Simulation summary

[PBE+D3(BJ)] In2Ga2S2TeSe in P31m: E_f = -0.5 eV atom⁻¹
[GGA-PBE] CuAu-I ordered InGaAs2 in P-4m2: E_f = -0.3 eV atom⁻¹
[r²SCAN] ThPd₂Ge₂ in I4/mmm, tetragonal: E_f = -0.8 eV atom⁻¹
[GGA-PBEsol] Cs₄AsF in R3̄m, rhombohedral: E_f = -1.0 eV atom⁻¹